Calculated properties

tetragonal Al₂Ni₂VTa (space group P4̄m2) / LDA / second-order elastic constant C44: 80.05 GPa / VRH Poisson's ratio: 0.288 / speed of sound (longitudinal, polycrystalline): 6.091 km s⁻¹ / polycrystalline transverse sound velocity: 3.325 km s⁻¹ / θD from the mean sound velocity: 453.4 K
tetragonal In₂SbBi (space group P4̄m2) / PBEsol / second-order elastic constant C44: 22.20 GPa / VRH Poisson's ratio: 0.309 / speed of sound (longitudinal, polycrystalline): 3.102 km s⁻¹ / polycrystalline transverse sound velocity: 1.629 km s⁻¹ / θD from the mean sound velocity: 163.9 K
PdCuGa2 (space group P4/mmm) / MACE-MPA-0 (machine-learned potential) / second-order elastic constant C44: 20.59 GPa / VRH Poisson's ratio: 0.446 / speed of sound (longitudinal, polycrystalline): 3.616 km s⁻¹ / polycrystalline transverse sound velocity: 1.133 km s⁻¹ / θD from the mean sound velocity: 157.8 K
CoAu3 (space group R-3m) / EAM (force field) / second-order elastic constant C44: 31.30 GPa / VRH Poisson's ratio: 0.402 / speed of sound (longitudinal, polycrystalline): 3.591 km s⁻¹ / polycrystalline transverse sound velocity: 1.456 km s⁻¹ / θD from the mean sound velocity: 196.5 K
tetragonal Al₄Ga₂PdY (space group P4/mmm) / MACE-MPA-0 (machine-learned potential) / second-order elastic constant C44: 48.74 GPa / VRH Poisson's ratio: 0.305 / speed of sound (longitudinal, polycrystalline): 5.445 km s⁻¹ / polycrystalline transverse sound velocity: 2.882 km s⁻¹ / θD from the mean sound velocity: 362.6 K
CaMgAgLa (space group F-43m) / PBEsol / second-order elastic constant C44: 24.60 GPa / VRH Poisson's ratio: 0.296 / speed of sound (longitudinal, polycrystalline): 3.732 km s⁻¹ / polycrystalline transverse sound velocity: 2.009 km s⁻¹ / θD from the mean sound velocity: 221.8 K
tetragonal AgLiCl₂ (space group P4̄m2) / PET-MAD-S 1.6 (machine-learned potential) / second-order elastic constant C44: 4.39 GPa / VRH Poisson's ratio: 0.445 / speed of sound (longitudinal, polycrystalline): 3.266 km s⁻¹ / polycrystalline transverse sound velocity: 1.025 km s⁻¹ / θD from the mean sound velocity: 121.5 K
α-aluminum trifluoride / PET-OMAD-S (machine-learned potential) / second-order elastic constant C44: 64.40 GPa / frequency of the highest optical mode at Γ in the computed cell: 686.3 cm⁻¹ / VRH Poisson's ratio: -0.022 / speed of sound (longitudinal, polycrystalline): 5.996 km s⁻¹ / polycrystalline transverse sound velocity: 4.284 km s⁻¹ / θD from the mean sound velocity: 617.3 K